Calculated properties

compound; system; method; remark; segregation energy from a substitutional site in bulk Mo (negative if bound) [eV]
Ta at the Σ9 symmetric tilt boundary with GB plane (221) and tilt axis [1-10] in bcc Mo; X_Mo substitutional at the GB, distance to GB plane 3.8 Å, one X atom per 0.89 nm²; r²SCAN; this method missed its lab check; 0.02